At the r2SCAN level, the calcium tin oxide CaSn2O3 (Pnma, No. 62) shows a volume of 18.6 Å³/atom.
At the r2SCAN level, the lead titanium oxide PbTi2O6 (Pbcn, No. 60) shows a density of 6.54 g/cm³, an energy above competing phases of 13 meV/atom and a cohesive energy of 5.77 eV/atom.
According to r2SCAN+U, Mg5O2(AsO4)2 (P-1) has a bulk modulus of 63 GPa.
According to Boltzmann equation in r2SCAN, Sc2GeO5 (P21/c, No. 14) has a share of the lattice thermal conductivity that is tunnelling between modes at 300 K by the Boltzmann equation in r2SCAN of 41.65 %, a ratio of the best direction's lattice thermal conductivity to the worst's at 300 K by the Boltzmann equation in r2SCAN of 1.14, a lattice thermal conductivity in its worst direction at 300 K by the Boltzmann equation in r2SCAN of 1.95 W/(m K), a mean width of the phonons, as a share of their frequency, at 300 K by the Boltzmann equation in r2SCAN of 5.52 % and a mean lattice thermal conductivity in r2SCAN at 300 K of 2.12 W/(m K).
At the r2SCAN level, the (100) surface of Nb3P (P42/n) shows a surface energy of 2.46 J/m2.
At the r2SCAN level, Fe3Ga2 intermetallic (R-3m, No. 166) shows a volume of 13.7 Å³/atom.
At the r2SCAN+rVV10 level, CaPdF4 (I4/mcm) shows a lowest optical vibration at Γ of 113 cm⁻¹ and a highest vibration at Γ, with the longitudinal shift of 575 cm⁻¹.
At the r2SCAN level, Mg16InAl12 intermetallic (I-43m, No. 217) shows a volume of 19.8 Å³/atom.
At the r2SCAN+rVV10 level, stibioclaudetite (SbAsO3) shows a lattice thermal conductivity along a at 300 K by the Boltzmann equation in r2SCAN of 3.51 W/(m K), a lattice thermal conductivity along b at 300 K by the Boltzmann equation in r2SCAN of 1.39 W/(m K), a lattice thermal conductivity along c at 300 K by the Boltzmann equation in r2SCAN of 2.94 W/(m K), a free path beyond which half of the heat is carried at 300 K by the Boltzmann equation in r2SCAN of 14.8 nm, a mean lattice thermal conductivity with one isotope of each element at 300 K by the Boltzmann equation in r2SCAN of 2.33 W/(m K) and a share of the heat-carrying phonons' scattering that is by four-phonon collisions at 300 K by the Boltzmann equation in r2SCAN of 15.2 %.
According to an optimally tuned hybrid with spin-orbit coupling, the lanthanum beryllium oxide La2BeO4 (Pnma, No. 62) has a theoretical band gap of 6.00 eV.
According to TASK, GaSI (Pca21, No. 29) has a theoretical excess of the least direct gap over the band gap in TASK of 0.00 eV.
According to Boltzmann equation in r2SCAN+U, NiKAsO4 (R-3, No. 148) (remark: without scattering by spins) has a ratio of the lattice thermal conductivity in r2SCAN+U at 300 K in the best direction to that in the worst of 2.22, a lattice thermal conductivity in r2SCAN+U at 300 K in the worst direction of 2.77 W/(m K) and a mean lattice thermal conductivity at 300 K by the Boltzmann equation in r2SCAN+U of 5.04 W/(m K).
According to anisotropic Eliashberg theory in r2SCAN, the yttrium indium selenide Y8InSe4 (I4/m, No. 87) has a superconducting temperature by anisotropic Eliashberg theory in r2SCAN, with any correction for spin-orbit coupling of 0.0 K.
According to r2SCAN, the silver magnesium indium selenide AgMg2InSe4 (Pmn21, No. 31) has a density of 4.48 g/cm³, an energy above competing phases of 7 meV/atom and a cohesive energy of 3.35 eV/atom.
At the r2SCAN level, Pr4Co2Sn5 (C2/m) shows a volume of 25.7 Å³/atom.
At the r2SCAN level, the titanium cobalt carbide Ti2Co6C (Fm-3m, No. 225) shows a formation energy of -0.20 eV/atom.
According to r2SCAN, Sc5AsS4 (Immm, No. 71) has a net magnetic moment of 0.00 μB/atom.
According to linear response in r2SCAN, the platinum palladium silicide Pt2PdSi (Cmcm, No. 63) has an electron-phonon coupling λ in r2SCAN of 0.39.
At the r2SCAN level, Ca3LiSi2N5 (C2/c, No. 15) shows a bulk modulus of 115 GPa.
According to linear response in r2SCAN, Y2ZrPd3Al3 intermetallic (Amm2, No. 38) has an electron-phonon coupling λ of 0.58.
According to r2SCAN, a (103)-oriented surface of defect chalcopyrite cadmium indium telluride (I-4, No. 82) has a surface energy of 0.39 J/m2.
According to r2SCAN+rVV10, CuSmLaBaO5 (Cmmm, No. 65) has a free path beyond which half of the heat is carried at 300 K by the Boltzmann equation in r2SCAN of 18.1 nm and a share of the heat-carrying phonons' scattering that is by four-phonon collisions at 300 K by the Boltzmann equation in r2SCAN of 7.8 %.
At the r2SCAN+U with the gap of HSE06, with independent particles level, the calcium manganese oxide Ca2Mn3O8 (C2/m, No. 12) (gap: HSE06, wavelength: 331, period: 100, width: 30, height: 150) shows a film's refractive index n at 331 nm of 2.73 and a film's extinction coefficient k at 331 nm of 0.08.
At the r2SCAN level, Fe7Pt intermetallic (Im-3m, No. 229) shows a shear modulus of 83 GPa and a Young's modulus of 218 GPa.
According to r2SCAN+rVV10, a (102)-oriented surface of CdCuAgSiTe4 (I-4, No. 82) has a surface energy of 0.46 J/m2.
According to r2SCAN, BaCu6As4 (I4/mmm) has a resistivity at 300 K of a square wire 8 nm wide in r2SCAN, with any correction for spin-orbit coupling of 34.6 μΩ cm, a Drude lifetime of the electrons at 300 K in r2SCAN, with any correction for spin-orbit coupling of 7.7 fs, a phonon-limited resistivity at 77 K by Ziman's formula in r2SCAN, with any correction for spin-orbit coupling of 6.62 μΩ cm, a plasma energy in r2SCAN, with any correction for spin-orbit coupling of 4.37 eV, a rise of the phonon-limited resistivity with temperature at 300 K in r2SCAN, with any correction for spin-orbit coupling of 0.348 % per K and a ratio of the highest to the lowest resistivity by direction of 3.48.
According to r2SCAN+rVV10, the zirconium cobalt germanide ZrCoGe2 (Cmcm, No. 63) has a volume of 15.8 Å³/atom.
According to r2SCAN+rVV10, orthorhombic GeS2 (Fdd2) has a lowest optical vibration at Γ of 37 cm⁻¹, a highest vibration at Γ, with the longitudinal shift of 442 cm⁻¹ and a mean frequency of the polar vibrations of 186 cm⁻¹.
According to G0W0@r2SCAN, SnTa2Se4 (Imm2) has a lifetime of electrons at 2 eV by G0W0 of 7.8 fs, an inelastic mean free path of electrons at 2 eV by G0W0 of 2.2 nm, an inelastic mean free path of electrons at 5 eV by G0W0 of 0.8 nm, a lifetime of holes at 2 eV by G0W0 of 10.3 fs and an inelastic mean free path of holes at 2 eV by G0W0 of 3.15 nm.
At the isotropic Eliashberg theory in r2SCAN level, the scandium copper silicide Sc3Cu4Si4 (Immm, No. 71) shows a superconducting temperature by isotropic Eliashberg theory of 0.0 K.
According to r2SCAN with the gap of HSE06, with independent particles, ordered Mg0.2Zn0.8Te (I-4, No. 82) has a film's extinction coefficient k at 633 nm of 0.00 and a film's refractive index n at 633 nm of 2.83.
According to r2SCAN+DMFT at 600 K with a fixed double counting, paramagnetic, with an assumed rate for phonons, ThFe4Co intermetallic (P-6m2, No. 187) has a resistivity at 600 K by DMFT of 81 μΩ cm.